First-principles data

clean (010) face of orthorhombic NiSi (Pnma, shortest axis b), surface Ni atom (bonded to 6 Si, and to Hf of the adsorbate; 1.4 Å below the adsorbate-free surface's top heavy atom; one of 2 alike) beside intact adsorbed HfI4, adsorbate coverage of 0.89 per nm² / PBEsol ΔSCF on r²SCAN+rVV10 geometries (remark: its lab check passed, but had no case like this; the thin slab distorts; the surface is metastable, as it has a lower form; partly dissociated, with a bond stretched by over 18%; its calibration, in a metal, may not carry over; at best metastable, as a reacted form is lower) / core-level Ni 2p3/2 binding energy (from the Fermi level, calibrated to one measured line): 853.28 eV